First-principles data

We ran r²SCAN+rVV10 on the ligand transfer F* + Ga(NMe2)3 → NMe2* + GaF(NMe2)2, which hands NMe2 to a top Hf atom (originally bonded to 5 F and 3 O) on HfO$_{2}$(-111) (monoclinic, fluorinated surface, 18.3 F/nm²) (surface unit cell of 1.31 nm²) (remark: the starting site has a lower form; the surface is metastable, as it has a lower form) and found that its N-Hf distance at the transition state (a bond that the reaction forms) is 2.02 Å, its Ga-F distance at the transition state (a bond that the reaction forms) is 1.90 Å, its Ga-N distance at the transition state (a bond that the reaction breaks) is 2.87 Å, its F-Hf distance at the transition state (a bond that the reaction breaks) is 2.06 Å and its lower bound on the transition state's imaginary frequency is 63 cm-1.